Computed values

Pt₉Fe₂Sc (P4/mmm, No. 123), cobalt-on-platinum substitution (site 4 of 4), 2.78% Co substitution | r2SCAN (remark: not the ground state) | lattice constant a 3.916 Å | lattice constant c 11.74 Å | mean distance from the doped site to its 12 nearest neighbours 2.739 Å | change in volume per atom -0.422 %
Ge5Si5C2 (P3m1) | r2SCAN | lattice constant a 3.686 Å | lattice constant c 18.24 Å
MoIr2Co (Cmcm), Rh substituting for Co, 1 in 8 | r2SCAN | lattice constant a 5.413 Å | lattice constant b 9.321 Å | lattice constant c 4.291 Å | mean distance from the doped site to its 12 nearest neighbours 2.691 Å | change in volume per atom 0.824 %
Ba2CuZn7 (P-4m2), Ga substituting for Zn (site 2 of 5), 14.3% Ga | r2SCAN (remark: doubtful: the k-mesh, or the interpolation on it, may be too coarse) | lattice constant a 4.444 Å | lattice constant c 10.94 Å | mean distance from the doped site to its 4 nearest neighbours 2.620 Å | change in volume per atom -0.684 %
Y3ScO6 (R-3), Ti substituting for Y, 1 in 12 | HSE06 | lattice constant a 9.366 Å | lattice constant c 10.89 Å | mean distance from the doped site to its 6 nearest neighbours 2.153 Å | change in volume per atom -1.703 %
Ga₂In₄N₅As (P1, No. 1) | r2SCAN | lattice constant a 3.481 Å | lattice constant b 5.873 Å | lattice constant c 9.443 Å
MgScTiS4 (Imma), F substituting for S (next to 1 Mg, 1 Sc and 2 Ti), 6.25% F | r2SCAN | lattice constant a 7.426 Å | lattice constant b 7.502 Å | lattice constant c 10.37 Å | mean distance from the doped site to its 4 nearest neighbours 2.684 Å | change in volume per atom -0.740 %
V3Mo3B4 (C2) | r2SCAN | lattice constant a 8.244 Å | lattice constant b 8.264 Å | lattice constant c 3.095 Å